| formula | space group | theory | average volume per atom [Å3/atom] |
|---|---|---|---|
| Hg₅Se₂Te₃ | #119 | Stillinger-Weber (force field) | 31.4 |